First-principles data

[r2SCAN meta-GGA] Mg3TaN3 (Cmcm), +1% biaxial strain in the (100) plane: unit-cell parameter a = 7.748 Å, unit-cell parameter b = 10.70 Å, length of lattice vector c = 4.470 Å, mass per unit volume = 5.301 g cm⁻³, average nearest-neighbor distance = 2.021 Å, minimum first-shell distance around N = 1.915 Å
[r2SCAN meta-GGA] ordered Cd0.2Hg0.8Te (Imm2): unit-cell parameter a = 4.656 Å, unit-cell parameter b = 23.24 Å, length of lattice vector c = 6.557 Å, mass per unit volume = 7.270 g cm⁻³, average nearest-neighbor distance = 2.842 Å
[DFT (PBEsol)] HgSnS (P21/m): unit-cell parameter a = 6.272 Å, unit-cell parameter b = 3.986 Å, length of lattice vector c = 6.827 Å, mass per unit volume = 7.480 g cm⁻³, average nearest-neighbor distance = 2.742 Å, mean bond length at the Hg site for 6-fold coordination = 3.082 Å
[r2SCAN meta-GGA] Hg3Zn3Se4Te2 (Cm), at 1.5 GPa: unit-cell parameter a = 15.69 Å, unit-cell parameter b = 4.249 Å, length of lattice vector c = 10.17 Å, mass per unit volume = 6.964 g cm⁻³, average nearest-neighbor distance = 2.527 Å, minimum first-shell distance around Zn = 2.430 Å
[r2SCAN meta-GGA] TiCoPtGa (I-4m2), at 4 GPa: unit-cell parameter a = 3.855 Å, length of lattice vector c = 7.155 Å, mass per unit volume = 11.61 g cm⁻³, average nearest-neighbor distance = 2.630 Å, minimum first-shell distance around Ga = 2.630 Å, maximum first-shell Ga–neighbour separation r_max = 2.726 Å
[r2SCAN meta-GGA] RhCu (Amm2): unit-cell parameter a = 4.340 Å, unit-cell parameter b = 7.844 Å, length of lattice vector c = 4.511 Å, mass per unit volume = 10.80 g cm⁻³, average nearest-neighbor distance = 2.596 Å
[HSE06 hybrid DFT] CsBrF6 (R-3m), +1.5% biaxial strain in the (11-20) plane: unit-cell parameter a = 5.953 Å, length of lattice vector c = 16.39 Å, mass per unit volume = 3.281 g cm⁻³, average nearest-neighbor distance = 2.047 Å, minimum first-shell distance around Cs = 3.352 Å, maximum first-shell Cs–neighbour separation r_max = 3.423 Å
[r2SCAN meta-GGA] MnCo3Ga4 (P4/mmm) (remark: doubtful): unit-cell parameter a = 2.851 Å, length of lattice vector c = 12.02 Å, mass per unit volume = 8.680 g cm⁻³, average nearest-neighbor distance = 2.492 Å
[r2SCAN meta-GGA] alpha-WC, +0.8% uniaxial strain along [0001]: unit-cell parameter a = 2.908 Å, length of lattice vector c = 2.859 Å, mass per unit volume = 15.53 g cm⁻³, average nearest-neighbor distance = 2.205 Å, minimum first-shell distance around W = 2.205 Å, maximum first-shell W–neighbour separation r_max = 2.205 Å; vs experimental value: unstrained WC (hexagonal, P-6m2): a = 2.9, c = 2.83 Å, density 15.77 g/cm³ (X-ray density)
[r2SCAN+rVV10] SnCdTe2 (P3m1): unit-cell parameter a = 4.485 Å, length of lattice vector c = 16.89 Å, mass per unit volume = 5.489 g cm⁻³, average nearest-neighbor distance = 2.837 Å, minimum first-shell distance around Te = 2.723 Å, maximum first-shell Te–neighbour separation r_max = 2.983 Å
[r2SCAN meta-GGA] ordered Ga0.5Al0.5N (P4/nmm), at 10 GPa: unit-cell parameter a = 2.887 Å, length of lattice vector c = 8.185 Å, mass per unit volume = 6.071 g cm⁻³, average nearest-neighbor distance = 2.004 Å, minimum first-shell distance around Al = 1.974 Å, maximum first-shell Al–neighbour separation r_max = 2.042 Å
[rVV10] GePTe3 (R-3), +3% biaxial strain in the (0001) plane: unit-cell parameter a = 7.299 Å, mass per unit volume = 5.088 g cm⁻³, average nearest-neighbor distance = 2.642 Å, lattice strain Δd/d0 of the (0001) planes = -3.124 %
[HSE06 hybrid DFT] Ga5AlP4As2 (P3m1), +1% uniaxial strain along [11-20]: unit-cell parameter a = 3.913 Å, length of lattice vector c = 19.47 Å, mass per unit volume = 4.149 g cm⁻³, average nearest-neighbor distance = 2.350 Å, minimum first-shell distance around Al = 2.405 Å, maximum first-shell Al–neighbour separation r_max = 2.526 Å
[r2SCAN meta-GGA] GaAl5 (P-6m2): unit-cell parameter a = 2.841 Å, length of lattice vector c = 13.94 Å, mass per unit volume = 3.489 g cm⁻³, average nearest-neighbor distance = 2.836 Å
[r2SCAN meta-GGA] Pt2P3N (P2_1), -3% uniaxial strain along [010]: unit-cell parameter a = 5.567 Å, unit-cell parameter b = 5.371 Å, length of lattice vector c = 5.603 Å, mass per unit volume = 9.856 g cm⁻³, average nearest-neighbor distance = 2.023 Å, minimum first-shell distance around Pt = 2.269 Å
[HSE06 hybrid DFT] LiSe (P-1): unit-cell parameter a = 4.376 Å, unit-cell parameter b = 4.504 Å, length of lattice vector c = 5.353 Å, mass per unit volume = 3.396 g cm⁻³, average nearest-neighbor distance = 2.499 Å